First-principles data

With r²SCAN, we obtain for rhombohedral Ga2SeTe (space group R-3m) a formation energy per atom of -0.28 eV/atom.

Calculations on rhombohedral Al3BGaP5 (space group R3m) (-2% biaxial strain in the (0001) plane) with GGA-PBEsol yield a mean atomic volume of 18.1 Å3/atom.

Calculations on V3Al (space group Pm-3n) with BEEF-vdW (remark: doubtful; without LO-TO splitting) yield a highest-frequency Γ mode without LO–TO splitting of 351 cm-1.

Calculations on tetragonal Hg5S7Zn2 (space group I-4m2) with PET-OMat-S (machine-learned potential) yield a min. optical phonon freq. at Γ (imag. as negative) of 21.48 cm-1, an average κL at 300 K of 1.256 W/(m K), a κL perpendicular to c at 300 K of 1.483 W/(m K) and an isotropic average of the lattice thermal conductivity tensor at 300 K in the absence of isotopic disorder of 1.265 W/(m K).

With r²SCAN, we obtain for rhombohedral Al5As2BiP2 (space group R3m) (-1.5% biaxial strain in the (0001) plane) a min. optical phonon freq. at Γ (imag. as negative) of 37.07 cm-1.

Calculations on Heusler AlRu2Ta (space group Fm-3m) with HSE12s (remark: doubtful) yield a calculated smallest direct gap of 0.935 eV.

With HSE12s, we obtain for monoclinic Cd2HgSeTe2 (space group Cm) a calculated electronic band gap of 0.92 eV.

Calculations on trigonal Al2LaPt2Zn (space group P-3m1) with GGA-PBEsol (remark: without LO-TO splitting) yield a highest-frequency Γ mode without LO–TO splitting of 317 cm-1.